Computed values

compound & symmetry & functional & calculated band gap [eV] & measured \\
\hline
TaRuBa$_{2}$O$_{6}$ & P4/mmm, tetragonal & WC & 0.0 & - \\
AlAgPtCo & P4mm, tetragonal & SCAN & 0.0 & - \\
AlNi$_{2}$Ga & Fm$\bar{3}$m, cubic & vdW-DF-cx & 0.0 & - \\
Si-I & - & HSE06@PBE & 1.2 & band gap 1.1 eV (crystalline) \\